At the r2SCAN+rVV10 level, the (01-13) face of PtSeS in P3m1, trigonal (remark: may be polar) shows an E_surf of 0.67 J m⁻².
At the r2SCAN level, the (121) face of La6Co2Ag in Immm, orthorhombic (no spin) shows an E_surf of 0.75 J m⁻².
According to r2SCAN, the (111) face of Heusler Co2MnGe has an E_surf of 2.38 J m⁻².
According to r2SCAN, the (012) face of UMoC2 in Pnma, orthorhombic has an E_surf of 2.49 J m⁻².
According to r2SCAN+rVV10, the (130) face of Y4HgSe2 in Cmcm, orthorhombic has an E_surf of 0.94 J m⁻².
At the PBEsol level, the (11-23) face of Ti6CN in P-31c, trigonal shows an E_surf of 2.42 J m⁻².
At the r2SCAN level, the (110) surface of LiCuIn4 in I422 shows an E_surf of 0.52 J m⁻².
At the r2SCAN level, the (010) face of InSbO4 in P2/c, monoclinic shows an E_surf of 1.17 J m⁻².
According to r2SCAN, the (011) face of double perovskite Sr2MgUO6 has an E_surf of 1.14 J m⁻².
According to r2SCAN, the (100) surface of Zr3V(P2O7)4 in P1 has an E_surf of 0.85 J m⁻².
According to r2SCAN, the (10-11) face of Mo15S19 in P63/m, hexagonal has an E_surf of 0.45 J m⁻².
At the r2SCAN+rVV10 level, the (110) face of RhTe7Se32 in P1, triclinic (remark: perhaps lowered by a distortion) shows an E_surf of 0.21 J m⁻².
At the r2SCAN+rVV10 level, the (131) face of Pb2BiAsTe2 in C2/c, monoclinic shows an E_surf of 0.38 J m⁻².
At the r2SCAN level, the (001) face of La16NiSi11 in P-4, tetragonal (no spin) shows an E_surf of 0.91 J m⁻².
At the r2SCAN level, the (10-1) face of Ag8Zn4MnSc3F28 in Pm, monoclinic (remark: may be polar) shows an E_surf of 0.47 J m⁻².
According to r2SCAN, the (301) face of TaPd8 in I4/mmm, tetragonal has an E_surf of 1.70 J m⁻².
According to r2SCAN, the (011) face of LiNb7O12 in P21/c, monoclinic has an E_surf of 0.95 J m⁻².
At the r2SCAN+U level, the (011) face of Sr15CaCo8Nb8O48 in Cm, monoclinic (no spin) shows an E_surf of 1.39 J m⁻².
According to r2SCAN, the (101) face of Ni15Zn4Ge in P4/mmm, tetragonal has an E_surf of 2.29 J m⁻².
At the r2SCAN level, the (210) surface of Mg2GaSbN4 in Pc (remark: may be polar) shows an E_surf of 1.85 J m⁻².
At the r2SCAN level, the (110) face of Co2InSn in Fm-3m, cubic shows an E_surf of 0.96 J m⁻².
At the r2SCAN level, the (110) face of ZrCo7Pd24 in Pm-3m, cubic shows an E_surf of 1.77 J m⁻².
According to r2SCAN, the (10-10) face of PaSc3Ru3 in R3m, rhombohedral has an E_surf of 1.61 J m⁻².
At the r2SCAN level, the (111) face of Sr8Cr7MoO32 in P1, triclinic (no spin) shows an E_surf of 0.36 J m⁻².
At the r2SCAN level, the (11-23) face of La3YO6 in R-3, rhombohedral shows an E_surf of 1.03 J m⁻².
At the r2SCAN level, the (110) surface of CuGeAs2 in I-42d shows an E_surf of 0.71 J m⁻².
At the r2SCAN level, the (211) face of NaCl-type RuH shows an E_surf of 1.85 J m⁻².
According to r2SCAN, the (130) face of HfTa2Si6 in C222, orthorhombic has an E_surf of 2.20 J m⁻².
According to r2SCAN, the (100) surface of ZrRuTe in F-43m has an E_surf of 1.63 J m⁻².
At the r2SCAN level, the (10-1) face of Hf5Zr2N2 in C2/m, monoclinic shows an E_surf of 1.86 J m⁻².
At the r2SCAN+rVV10 level, the (100) face of AlSbI6 in P21/m, monoclinic shows an E_surf of 0.07 J m⁻².
According to r2SCAN, the (10-12) face of Sc2CSb in P63/mmc, hexagonal has an E_surf of 1.20 J m⁻².